First-principles data

PBE0 predicts that neutral V_N (site 2 of 2) in β-Ge₃N₄ (supercell size: 28 atoms) (remark: doubtful) has a net magnetic moment of the simulation cell (spin only) of 0.250 Bohr magnetons and a largest on-site spin moment of 0.036 Bohr magnetons.
mBJ gives Ge substituting for P in NbPO5 (space group P4/nmm) (1 in 4) a net magnetic moment of the simulation cell (spin only) of 1 Bohr magnetons and a largest on-site spin moment of 0.099 Bohr magnetons.
GGA-PBE gives Cl_O (site 3 of 4) in LuScSi₂O₇ (space group C2) (substituted fraction x = 1/21) a net magnetic moment of the simulation cell (spin only) of 1 Bohr magnetons and a largest on-site spin moment of 0.299 Bohr magnetons.
r²SCAN gives In₈O₁₁N (space group P1) (near pair) a net magnetic moment of the simulation cell (spin only) of 2 Bohr magnetons and a largest on-site spin moment of 0.744 Bohr magnetons.
GGA-PBE gives a neutral Zn-on-Se antisite (next to 1 Mg and 3 Zn) in Cd3MgZn2S4Se2 (space group P3m1) (36-atom cell) (remark: doubtful) a net magnetic moment of the simulation cell (spin only) of 0.444 Bohr magnetons and a largest on-site spin moment of 0.040 Bohr magnetons.
GGA-PBE predicts that neutral Cr_Mn in MnCr₂O₄ (space group Fd3̄m) (supercell size: 28 atoms) has a net magnetic moment of the simulation cell (spin only) of 5 Bohr magnetons and a largest on-site spin moment of 4.249 Bohr magnetons.
WC gives K substituting for Ba in BaSrF4 (space group R-3m) (1 in 4) (remark: doubtful) a net magnetic moment of the simulation cell (spin only) of 0.990 Bohr magnetons.
GGA-PBE gives Bi_Sn in rhombohedral K₂Sn₂O₃ (substituted fraction x = 1/8) (remark: doubtful) a net magnetic moment of the simulation cell (spin only) of 0.951 Bohr magnetons.
HSE predicts that a neutral Ge interstitial in hexagonal-diamond Ge (space group P63/mmc) (48-atom cell) (remark: doubtful) has a net magnetic moment of the simulation cell (spin only) of 0.068 Bohr magnetons.
GGA-PBE gives a neutral Cd vacancy in wurtzite CdS (space group P63mc) (36-atom cell) (remark: doubtful: the moment doesn't fit the electron count, so bands are partly filled on this k-mesh) a net magnetic moment of the simulation cell (spin only) of 1.248 Bohr magnetons and a largest on-site spin moment of 0.155 Bohr magnetons.
RPBE gives Zn substituting for Co in layered LiCoO2 (space group R-3m) (1 in 7) a net magnetic moment of the simulation cell (spin only) of 1 Bohr magnetons and a largest on-site spin moment of 0.135 Bohr magnetons.
PBEsol+U gives Fe_In in InSb-I (substituted fraction x = 1/16) (remark: doubtful: the moment doesn't fit the electron count, so bands are partly filled on this k-mesh) a net magnetic moment of the simulation cell (spin only) of 4.735 Bohr magnetons and a largest on-site spin moment of 3.716 Bohr magnetons.
r²SCAN predicts that Ga_Ge (site 2 of 2) in HfZrGe₂O₈ (space group I4̄) (substituted fraction x = 1/4) has a net magnetic moment of the simulation cell (spin only) of 1 Bohr magnetons and a largest on-site spin moment of 0.114 Bohr magnetons.
GGA-PBEsol gives a neutral Al vacancy in LaYAl2O6 (space group R32) (40-atom cell) a net magnetic moment of the simulation cell (spin only) of 2.981 Bohr magnetons and a largest on-site spin moment of 0.363 Bohr magnetons.
LDA+U gives Pb_Na in NaFeO₂ (space group C2/m) (substituted fraction x = 1/8) (remark: doubtful: the moment doesn't fit the electron count, so bands are partly filled on this k-mesh) a net magnetic moment of the simulation cell (spin only) of 0.746 Bohr magnetons and a largest on-site spin moment of 4.162 Bohr magnetons.
DFT-LDA gives Ag_Pd in Cs₄PdPtC₄ (space group P3̄m1) (substituted fraction x = 1/4) (remark: doubtful) a net magnetic moment of the simulation cell (spin only) of 0.002 Bohr magnetons and a largest on-site spin moment of 0.000 Bohr magnetons.
DFT-LDA gives neutral V_C (site 1 of 2) in C (space group R3̄m) (supercell size: 36 atoms) (remark: doubtful: the moment doesn't fit the electron count, so bands are partly filled on this k-mesh) a net magnetic moment of the simulation cell (spin only) of 1.295 Bohr magnetons and a largest on-site spin moment of 0.314 Bohr magnetons.
r²SCAN predicts that neutral Alᵢ in ScAl₃C₃ (space group P6₃/mmc) (supercell size: 42 atoms) (remark: doubtful: the moment doesn't fit the electron count, so bands are partly filled on this k-mesh) has a net magnetic moment of the simulation cell (spin only) of 0.502 Bohr magnetons and a largest on-site spin moment of 0.086 Bohr magnetons.
optB88-vdW predicts that neutral V_N (site 2 of 8) in GeSi₅N₈ (space group Pm) (supercell size: 28 atoms) has a net magnetic moment of the simulation cell (spin only) of 1 Bohr magnetons and a largest on-site spin moment of 0.213 Bohr magnetons.
DFT-LDA predicts that Mn substituting for Hg (next to 1 Se and 3 Te) in Hg2SeTe (space group P3m1) (1 in 18) (remark: doubtful: the moment doesn't fit the electron count, so bands are partly filled on this k-mesh) has a net magnetic moment of the simulation cell (spin only) of 4.75 Bohr magnetons and a largest on-site spin moment of 4.521 Bohr magnetons.
GGA-PBE predicts that In_Ge in MgGeN₂ (space group P3m1) (1 in every 9, with +2% equibiaxial strain parallel to (0001) in the ordered crystal's frame) has a net magnetic moment of the simulation cell (spin only) of 0.999 Bohr magnetons and a largest on-site spin moment of 0.405 Bohr magnetons.
GGA-PBEsol gives neutral V_Cl in BiSeCl (space group Pnma) (supercell size: 24 atoms) (remark: doubtful) a net magnetic moment of the simulation cell (spin only) of 0.315 Bohr magnetons and a largest on-site spin moment of 0.042 Bohr magnetons.
GGA-PBEsol gives Pb_Ga in wurtzite GaN (space group P6₃mc) (substituted fraction x = 1/18) a net magnetic moment of the simulation cell (spin only) of 0.926 Bohr magnetons and a largest on-site spin moment of 0.160 Bohr magnetons.
HSE gives neutral V_Na (site 3 of 3) in Na₂IrO₃ (space group C2/m) (supercell size: 36 atoms) a net magnetic moment of the simulation cell (spin only) of 7 Bohr magnetons and a largest on-site spin moment of 0.583 Bohr magnetons.
GGA-PBEsol predicts that neutral Bᵢ in cristobalite-type BPO₄ (space group I4̄) (supercell size: 30 atoms) has a net magnetic moment of the simulation cell (spin only) of 1 Bohr magnetons and a largest on-site spin moment of 0.223 Bohr magnetons.
DFT-LDA gives Bi_W (next to 4 S and 2 Se) in W₂S₃Se (space group C2/m) (substituted fraction x = 1/8) (remark: doubtful) a net magnetic moment of the simulation cell (spin only) of 0.001 Bohr magnetons and a largest on-site spin moment of 0.000 Bohr magnetons.
r²SCAN predicts that neutral V_O in rutile TiO₂ (space group P4₂/mnm) (supercell size: 24 atoms) (remark: doubtful) has a net magnetic moment of the simulation cell (spin only) of 2 Bohr magnetons.
PBE+D3(BJ) predicts that Cl substituting for S (site 2 of 3) in Ga8Se5S3 (space group P1) (1 in 6) (remark: doubtful: the moment doesn't fit the electron count, so bands are partly filled on this k-mesh) has a net magnetic moment of the simulation cell (spin only) of 0.556 Bohr magnetons and a largest on-site spin moment of 0.034 Bohr magnetons.
PBE+U predicts that a neutral Cu vacancy in CuCrS2 (space group R3m) (28-atom cell) (remark: doubtful: the moment doesn't fit the electron count, so bands are partly filled on this k-mesh) has a net magnetic moment of the simulation cell (spin only) of 20.15 Bohr magnetons and a largest on-site spin moment of 3.161 Bohr magnetons.
DFT-LDA gives neutral Al_As (next to 3 Al and 1 Ga) in GaAl₃PAs₃ (space group R3m) (supercell size: 32 atoms) a net magnetic moment of the simulation cell (spin only) of 0.004 Bohr magnetons and a largest on-site spin moment of 0.000 Bohr magnetons.
rev-vdW-DF2 predicts that neutral Oᵢ in SiC (space group P6̄m2) (supercell size: 36 atoms) (remark: doubtful: the moment doesn't fit the electron count, so bands are partly filled on this k-mesh) has a net magnetic moment of the simulation cell (spin only) of 0.754 Bohr magnetons and a largest on-site spin moment of 0.113 Bohr magnetons.
GGA-PBE gives neutral V_Ta in M'-type YTaO₄ (supercell size: 24 atoms) a net magnetic moment of the simulation cell (spin only) of 4.999 Bohr magnetons and a largest on-site spin moment of 0.888 Bohr magnetons.